PBEsol + Kubo-Greenwood predicts that silicon atoms randomly occupying niobium lattice sites in NbSi$_{2}$ (niobium disilicide) in P6$_{2}$22 (mean over directions with stationary atoms, defect-to-lattice-site ratio 3.2:100, or 10% of the niobium positions) (remark: not checked against measurements; many defects may have changed form on relaxing) has a residual resistivity of 164 μΩ cm and a residual resistivity per defect concentration of 52 μΩ cm per % of sites.

transition-state theory with Eckart tunneling on PW6B95-D3(BJ)//ωB97X-D3(BJ) gives the reaction of GeCl$_{4}$ with CH$_{3}$OH to form GeCl$_{3}$OCH$_{3}$ and HCl in the gas phase (remark: the same calculation in ωB97M-V missed its lab check on rates) a log10 of the rate constant in cm³ molecule⁻¹ s⁻¹ (100 °C, high-pressure limit) of -24.3, a log10 of the rate constant in cm³ molecule⁻¹ s⁻¹ (200 °C, high-pressure limit) of -22.1, a log10 of the rate constant in cm³ molecule⁻¹ s⁻¹ (300 °C, high-pressure limit) of -20.7 and a log10 of the rate constant in cm³ molecule⁻¹ s⁻¹ (400 °C, high-pressure limit) of -19.6.

DFT-r2SCAN predicts that monoclinic (P21/c) ZrO2 with Ga on 6.25% of the cation sites and F on 3.12% of the anion sites (stress-free, one quasi-random Zr30Ga2O62F2 cell) (remark: not checked against measurements) has a shortest edge of the pseudocubic cell of 5.152 Å, a middle edge of the pseudocubic cell of 5.184 Å and a longest edge of the pseudocubic cell of 5.356 Å.

ωB97M-V/SMD//B3LYP-D4 gives the reaction of Si(CH$_{3}$)(OH)$_{2}$–NHSiH$_{3}$ (model compound for SiCN) with HF and the H$_{3}$O⁺ ion that cleaves the Si–N linkage in water (with 3 extra water molecules treated explicitly, 1 mol L⁻¹ preassembled etchant, via an associative pathway) (remark: this method missed its lab check) a Gibbs energy of the reactant complex relative to the separated reactants (25 °C) of 8.7 kJ/mol, a Gibbs energy of the first transition state relative to the separated reactants (Si-F forms and 2 H transfers, 25 °C) of 21.0 kJ/mol, a Gibbs energy of the first intermediate relative to the separated reactants (adduct, 25 °C) of -10.3 kJ/mol, a Gibbs energy of the second intermediate relative to the separated reactants (adduct, 25 °C) of -6.4 kJ/mol and a Gibbs energy of the product complex relative to the separated reactants (25 °C) of -71.1 kJ/mol.

ωB97M-V without VV10//ωB97X-D3(BJ) predicts that gaseous triaz (name: the neutral radical of the 1,3-diisopropyltriazenido ligand) (remark: not checked against measurements) has a mean static electronic polarizability of 16.7 Å³.

LAK on r²SCAN geometries gives a Ga atom (with a share of the trapped electrons; neighbours O at 1.88, 1.88 and 1.89 Å; nearest metal In at 2.67 Å; 1.57 Å from the defect) at an O vacancy (charge 0; the missing O was bonded to 1 In, 2 Ga and 1 Zn; nearest metals Ga at 1.6 Å, In at 1.6 Å, Zn at 1.9 Å, Ga at 3.2 Å and Ga at 3.2 Å) in amorphous In-Ga-Zn-O (In:Ga:Zn = 1:2:1) (remark: such values missed their lab check; a learned potential made the glass; includes a lasting rearrangement of the glass) a quadrupole coupling C_Q of ⁷¹Ga of 7.1 MHz and a field-gradient asymmetry η of 0.56.

HISS gives an unsaturated bond on a Ga atom bonded to three N atoms, close to the interface of Si$_{3}$N$_{4}$ on the polar faces of Al$_{0.25}$Ga$_{0.75}$N (0.6 Å deep in Al$_{0.25}$Ga$_{0.75}$N, measured from interface 1, its cation face (0001) adjoining Si$_{3}$N$_{4}$) (remark: one site in one model; the defect moves or rebonds away from this site; the same calculation in HSE06 failed its lab check on Si and SiC) a transition level above valence band of Al0.25Ga0.75N (+1/-1) of 3.15 eV.

r²SCAN+rVV10 gives a surface Si atom (bonded to 3 Si, and to Cl of the adsorbate; 0.3 Å below the adsorbate-free surface's top heavy atom; one of 2 alike) beside reacted ZrCl4 (split into Cl2Zr (on Si) and 2 × Cl (on Si)) on clean Si(100)-p(2×2) with buckled dimers (0.85 nm⁻² coverage) (remark: other products may be lower) a shortest bond length Si-Si of 2.35 Å, a longest bond length Si-Si of 2.43 Å and a bond length Si-Cl (to the adsorbate) of 2.07 Å.

r²SCAN+rVV10 predicts that one H2 molecule in a-Si:H with 10 at.% H (H$_{12}$Si$_{108}$ model) (at one cell's bottleneck, in a ring of 8 Si atoms, centred 1.19 Å from the nearest atom of the undisturbed glass, closest contact H to H 1.62 Å, at the transition state) (remark: a learned potential made the glass; for the intact gas, which may also react with the glass) has a harmonic wavenumber of the guest with the glass held still (highest mode) of 3940 cm-1, a harmonic wavenumber of the guest with the glass held still (2nd highest mode) of 880 cm-1, a harmonic wavenumber of the guest with the glass held still (3rd highest mode) of 640 cm-1, a harmonic wavenumber of the guest with the glass held still (4th highest mode) of 350 cm-1 and a harmonic wavenumber of the guest with the glass held still (5th highest mode) of 280 cm-1.

r²SCAN+rVV10//rev-vdW-DF2 predicts that CHC(O)CHO on Cu(111) (remark: the same calculation in rev-vdW-DF2 missed its lab check) has a formation energy (against CH4(g), H2O(g) and H2(g)) of 5.81 eV.

LAK on r²SCAN geometries gives Ge-substituted In$_{2}$O$_{3}$ (Ia-3, 6.25% of the In sublattice, dopant concentration 1.9×10²¹ cm⁻³) (dopants: neutral and periodic, site neighbors: 6 O, lattice: undoped r2SCAN, site symmetry: -3, SOC: off) (remark: not checked against measurements; another form is close in energy, and other methods may prefer it) a number of free electrons per dopant of 1.

RPBE predicts that Si substituting for Mo at the Σ9 (114)[1-10] symmetric tilt grain boundary in bcc Mo (1 Si atom per 0.21 nm² of GB, loaded normal to the GB at 0 K, lateral dimensions fixed, 36-site bicrystal, minimum width 4.5 Å, GB spacing 14 Å, strain relative to the clean bicrystal length, tension positive) (remark: not fully relaxed) has a normal stress (at 11.25% strain) of 15.6 GPa and a normal stress (at 12% strain) of 14.8 GPa.

PBEsol + spin-orbit coupling + Landauer transport gives the (105)[010] symmetric tilt GB in C11b-structure WSi$_{2}$ (remark: the same calculation in r2SCAN missed its lab check on pure metals' clean boundaries; sensitive to the cell, as the crystal has few channels) a specific resistance of 6.65 fΩ m², a mean electron reflection probability of 52.2 % and a Landauer conductance per area of 0.07852 ×10¹⁵ S/m².

r²SCAN with a full core hole predicts that an O atom (neighbours Zn at 1.92 Å (which has 4 O), Zn at 1.94 Å (4 O), In at 2.04 Å (5 O)) in low-density amorphous structure of InGaZnO$_{4}$ at 4.75 grams per cubic centimetre (defect-free, melt-quenched sample 1, broadened by 1 eV, energy scale aligned to the experimental peak of ZnO) (remark: not checked against measurements; a learned potential made the glass) has a peak cross-section of the O K-edge absorption (1st of 3 peaks) of 0.85 Mb, a peak cross-section of the O K-edge absorption (2nd of 3 peaks) of 0.83 Mb and a peak cross-section of the O K-edge absorption (3rd of 3 peaks) of 0.50 Mb.

DFT-r2SCAN predicts that substitutional Rh on the W site in amorphous W$_{64}$B$_{20}$N$_{16}$ (averaged over sites) (remark: not checked against measurements; a learned potential made the glass) has a substitution energy (against bulk Rh and bulk W) of -0.25 eV.

LDA on r²SCAN+rVV10 geometries gives an unsupported (001) nanosheet comprising 6 cationic layers of orthorhombic Pca21-ZrO$_{2}$ (bulk polarization along c, both surfaces with 2 NH$_{3}$ adsorbed apiece per 27 Å² cell, surface polarity assigned as cleaved) (remark: not checked against measurements; the film left that phase as it relaxed, and what it became depends on the search) an excess energy per surface area (mean of both faces, relative to the crystal and free NH3 at 0 K) of 0.071 J/m² and an energy relative to the bulk monoclinic (P21/c) phase and free NH3 at 0 K of 59.7 meV per cation.

RPBE//rev-vdW-DF2 predicts that PF$_{3}$ on P/Ir(111) at an P precoverage of 5.0 atoms/nm² (1.61 nm² of surface per periodic cell) (remark: the same calculation in rev-vdW-DF2 missed its lab check on clean surfaces; the surface itself rearranges; the layer rearranges into a higher form than its reference, and a lower one may exist) has an adsorption energy (negative if bound) of -0.59 eV.

r²SCAN+rVV10//rev-vdW-DF2 gives the reaction CH2OH* → HCHO* + H* on Ru(10-11) (remark: the same calculation in rev-vdW-DF2 missed its lab check) an activation barrier from the adsorbed reactant of 0.67 eV.

rev-vdW-DF2 gives adsorbed cyclo[C(C)CHCHCHCH] on the Ni-terminated δ-Ni$_{2}$Si(100) surface (axes b < a < c) a shortest bond from adsorbate C to surface Ni of 1.85 Å, a shortest bond from adsorbate C to surface Si of 2.08 Å and a longest C-C bond length within the adsorbate of 1.48 Å.

r²SCAN ΔSCF on r²SCAN+rVV10 geometries predicts that a C atom (bonded to H and 2 C) of intact adsorbed acetylacetone (enol) on bare InP (110) substrate (0.68 nm⁻² coverage) (remark: not checked against measurements; less sure, as electrons probably drifted into a level that the hole pulls down) has a core-level C 1s binding-energy shift (relative to C bonded to H and 2 C in gaseous Hacac) of -0.22 eV and a final-state (screening) part of the C 1s shift (relative to C bonded to H and 2 C in gaseous Hacac) of -1.58 eV.

PBEsol (partly with r²SCAN force constants) + T-matrix and Boltzmann transport predicts that cadmium on a lattice site in Ge (germanium) (1E20 defects/cc, defect charge -2, free-carrier scattering off) (remark: the same calculation in r2SCAN missed its lab check on dopants that give free carriers; the host's gap nearly or wholly closes in this functional; sensitive to a small gap between the defect's levels) has a lattice thermal conductivity at 300 K (free paths limited by boundaries to 20 nm) of 5.62 W/(m K), a lattice thermal conductivity at 300 K (free paths limited by boundaries to 100 nm) of 10.1 W/(m K) and a lattice thermal conductivity at 300 K (free paths limited by boundaries to 1000 nm) of 16.7 W/(m K).

scalar-relativistic r²SCAN predicts that the B + Ir system (two neutral atoms in free space) (lowest-energy spin-unrestricted solution found) has a net number of unpaired spins (0.5 Å apart) of 0.00, a net number of unpaired spins (0.6 Å apart) of 0.00, a net number of unpaired spins (0.7 Å apart) of 0.00, a net number of unpaired spins (0.8 Å apart) of 2, a net number of unpaired spins (1 Å apart) of 0.00 and a net number of unpaired spins (1.1 Å apart) of 0.00.

DFT-HSE06 predicts that C on O's site in a stack of monoclinic HfO2(010) between TiN(001) electrodes (2.2 Å from the electrode's outer plane at interface 1, at a site bonded to 3 Hf + 1 Ti, 9.4×10¹³ per cm²) (remark: one site in one model; includes another atom's leaving its site) has a number of Bader electrons that the electrode gains from the defect of -0.78 and a Bader charge of the C atom of -1.85 e.

DFT-HSE06 gives the complex formed by a germanium substitutional on silicon and a silicon vacancy defect in β-silicon nitride (charge -1, spin 1/2, about C1 symmetry, nucleus: N with 3 Si at 1.73 to 1.75 Å, 2.84 Å from the atom with the most spin) a net p spin on the atom (in its PAW sphere) of 0.016 electrons.

HSE06 on r²SCAN geometries gives one excess Y atom in hydrogenated a-SiCN at 39 at.% H (q = +2, E$_{F}$ = E$_{g}$/2 above the VBM, average of the lowest-energy sites of all cells) (remark: not checked against measurements; the glass is a bond-switching model; charge or spin leaves the guest in some cells; the glass settled further in some cells) a solution energy (against a free Y atom) of -2.63 eV.

DFT-r2SCAN predicts that a tin substitutional on gallium in GaN (gallium(III) nitride) (charge +1, atom: Ga with 4 N at 1.93 to 1.97 Å, 3.2 Å from the defect) has a Bader charge of Ga (ground state) of 1.62 e and a change in the Bader charge of Ga (from the perfect crystal) of 0.01 e.

HSE06+rVV10 on r²SCAN+rVV10 geometries predicts that lone Sb adatom on a suspended 1H-MoS$_{2}$ sheet, one layer thick, with a 21.8° tilt boundary of pentagons and heptagons with Mo-Mo bonds (remark: the same calculation in r2SCAN+rVV10 missed its lab check) has a binding energy (at its deepest site, against the free atom, positive if bound) of 2.59 eV and an energy relative to an adatom on the pristine sheet (at its deepest site) of -2.29 eV.

DFT-r2SCAN predicts that missing O atom with F added, near the boundary of amorphous Al$_{2}$O$_{3}$ on amorphous InGaZn$_{4}$O$_{7}$ (within non-crystalline Al$_{2}$O$_{3}$, 0.1 Å from interface no. 1) (remark: one site in one model; not checked against measurements) has a binding energy (positive if bound) relative to a free F atom (charge +1 before and after) of 6.75 eV.

DD-PBE0 on HSE06 geometries gives magnesium on a lattice site in C (carbon) in Fd$\bar{3}$m (S = 1/2 center, net charge -1, symmetry ~C3v) a net spin on all the C atoms of 0.94 electrons and a net spin on all the Mg atoms of 0.06 electrons.

LDA on r²SCAN+rVV10 geometries predicts that a shorted capacitor of polar (Pca21) Hf0.5Zr0.5O2 (001) between Mo(110) electrodes (8 cation planes thick, ordered alloy, bcc Mo strained to fit the film, abrupt single-domain model, polarization counted from cubic fluorite, with 1/6 O removed for each outermost cation at its top interface) (remark: not checked against measurements) has a difference between the polarities in the two interfaces' mean electron barrier (polarized up minus down) of 0.02 eV and an energy difference between the polarities (polarized up minus down) of -0.05 J/m².

LAK on r²SCAN geometries predicts that an O atom (bonded to 3 In and 1 Zn; 2.85 Å from the defect) at interstitial H (charge -1; as a hydroxyl; nearest metals In at 2.5 Å, In at 2.6 Å, In at 2.7 Å, Zn at 2.8 Å and In at 2.8 Å) in amorphous In-Ga-Zn-O (In:Ga:Zn = 3:1:1) (remark: such values missed their lab check; a learned potential made the glass; metals trap two of the electrons, and in HSE06 such forms are almost never as stable as charge +1; includes a lasting rearrangement of the glass) has a quadrupole coupling C_Q of ¹⁷O of 2.81 MHz.

HSE06 ΔSCF on r²SCAN geometries predicts that an O atom (neighbours Zn at 1.96 Å (which has 4 O), Zn at 2.02 Å (4 O), In at 2.09 Å (4 O), Zn at 2.10 Å (4 O); 2.3 Å from the defect) at an O vacancy (charge 0; the missing O was bonded to 2 In and 2 Zn; nearest metals Zn at 2.1 Å, In at 2.3 Å, Zn at 2.3 Å, In at 2.5 Å and Zn at 2.9 Å) in amorphous In-Ga-Zn-O (In:Ga:Zn = 5:1:6) (remark: not checked against measurements; a learned potential made the glass; it may ionize in a larger cell) has a core-level O 1s binding-energy shift (relative to its element's mean in the defect-free film) of 0.07 eV.